{"formula": "otherwise H-terminated Si(001)-(2×1)", "case": "reaction Sb(CH3)3(g) → Sb(CH3)2* + CH3* (dissociative adsorption) at the two atoms of one dimer (bare Si and bare Si), simulation cell of area 2.36 nm²", "xc": "transition-state theory on HSE06-D3(BJ)//r²SCAN+rVV10 with a ωB97M-V cluster correction", "remark": "r2SCAN+rVV10 missed its lab check on barriers", "base-10 logarithm of the forward reaction rate constant (s⁻¹) from the adsorbed complex at 1000 °C": 6.7}
{"formula": "5-atom Mg cluster on the clean buckled-dimer Ge(100)-p(2×2) surface", "case": "putative global minimum, unreacted with the surface", "xc": "rev-vdW-DF2", "remark": "the same calculation in r2SCAN+rVV10 missed its lab check; an atom lies within the surface; may include a change of the surface itself; a larger cell may hold a lower, longer shape; the flat form isn't level", "E_(N−1) + E_1 − E_N (adsorbed clusters and isolated adatom) [eV]": 0.35}
{"formula": "amorphous mixed oxide of indium, gallium and zinc in the atomic proportions 3:1:2", "case": "O atom (neighbours Ga at 1.85 Å (which has 3 O), Zn at 1.99 Å (4 O), In at 2.22 Å (6 O); 2.9 Å from the defect) at an O vacancy with one H 3.6 Å away (charge 0; as H on metal; the missing O was bonded to 3 In and 1 Ga; the metals nearest to the vacant site are Zn at 1.7 Å, Ga at 1.8 Å, In at 2.5 Å, Zn at 2.9 Å and Zn at 3.5 Å)", "xc": "LAK on r²SCAN geometries", "remark": "a learned potential made the glass; this form is never the stable one in HSE06", "s contribution to the local spin moment in the PAW sphere [electrons]": 0.006, "p component of the local spin magnetization in the PAW sphere [electrons]": 0.055}
{"formula": "hydrolytic cleavage of the aluminum–arsenic bond of the AlAs model compound AlCl2(H2O)-AsH2 by H3O⁺ in aqueous acid", "case": "1 M etchant, +3 explicit H2O, hydrolytic cleavage", "xc": "LC-ωPBE-D3(BJ)/SMD//B3LYP-D4", "remark": "this method missed its lab check; includes the metal's uptake of water; the metal may hold too few waters", "Gibbs free energy change from the separated reactants to the product complex at 25 °C [kJ/mol]": -82.3}